{"formula": "the reaction CH3CH2OH* → CH2CH2OH* + H* on Rh(111) precovered with 1.3 hfac per nm²", "case": "1.57 nm² cell, hfac: hexafluoroacetylacetonate", "xc": "RPBE//rev-vdW-DF2", "remark": "not checked against measurements", "energy change of the surface reaction, each species adsorbed on its own [eV]": 0.30}
{"formula": "decomposition of surface-bound N2H4 to surface-bound NH2NH and H on Ir(211) with 9.1 coadsorbed NH per nm²", "case": "surface cell area 1.09 nm²", "xc": "optB88-vdW//rev-vdW-DF2", "remark": "not checked against measurements; the layer rearranges into a higher form than its reference, and a lower one may exist", "energy change of the surface reaction, each species adsorbed on its own [eV]": 0.42}
{"formula": "CHOH(ads) → HCO(ads) + H(ads) on RuAl(110) with mixed Al/Ru termination", "xc": "optB88-vdW//rev-vdW-DF2", "remark": "not checked against measurements", "energy change of the surface reaction, each species adsorbed on its own [eV]": -0.88}
{"formula": "dissociation of adsorbed NH3 to adsorbed NH2 and H on Ru(10-15) with 1.8 preadsorbed acetylacetonate ligands per nm²", "case": "1.69 nm² cell, acac: acetylacetonate", "xc": "RPBE//rev-vdW-DF2", "remark": "not checked against measurements", "energy change of the surface reaction, each species adsorbed on its own [eV]": -0.12}